Calculated properties

* orthorhombic Ge2C3 [Imm2]: GFN1-xTB (tight binding) density of electronic states g(E) within roughly 0.2 eV on either side of the Fermi level 0.183 states/eV per atom
* tetragonal AlCu3Te4 [I-42m], -1% uniaxial strain parallel to [001]: r2SCAN meta-GGA density of electronic states g(E) within roughly 0.2 eV on either side of the Fermi level 0.611 states/eV per atom
* triclinic Cd2Ag5 [P-1], cell parameters taken from Ag5Zn2: DFT (PBEsol) density of electronic states g(E) within roughly 0.2 eV on either side of the Fermi level 0.265 states/eV per atom
* hexagonal Ni5In [P-62m]: DFT (PBEsol) density of electronic states g(E) within roughly 0.2 eV on either side of the Fermi level 1.393 states/eV per atom, spin polarization around the Fermi energy -51.77 %, highest spin magnetic moment among all atomic sites 0.341 μB
* MgPt4Zn3 [I4/mmm], -1.2% biaxial strain in the (100) plane: r2SCAN meta-GGA density of electronic states g(E) within roughly 0.2 eV on either side of the Fermi level 0.206 states/eV per atom, strain energy 3.270 meV atom⁻¹, mean in-plane normal stress in the tension-positive convention -3.041 GPa
* orthorhombic Al5PtNiCo2Ru [Amm2]: r2SCAN+rVV10 density of electronic states g(E) within roughly 0.2 eV on either side of the Fermi level 0.415 states/eV per atom
* rhombohedral BiHgAsSe [R3m], cell parameters taken from HgInAsSe: HSE06 hybrid DFT density of electronic states g(E) within roughly 0.2 eV on either side of the Fermi level 0.095 states/eV per atom
* cubic BiCu3Se4 [P-43m], cell parameters taken from Cu3BiS4: PBEsol+D3(BJ) density of electronic states g(E) within roughly 0.2 eV on either side of the Fermi level 0.435 states/eV per atom